{"compound": "surface reaction Rh(CH2CHCH2)(CO)2_ads → Rh(CH2CHCH)(CO)2_ads + H_ads on single-crystal Rh(100)", "method": "rev-vdW-DF2", "remark": "it probably has a faster way to split", "d_TS(C-H), breaking bond [Å]": 1.62, "ν‡ (magnitude of the imaginary frequency, fixed slab) [1/cm]": 782, "transition-state net Bader charge of the adsorbate [e]": -0.53, "change in forward activation energy on including zero-point energy [eV]": -0.13}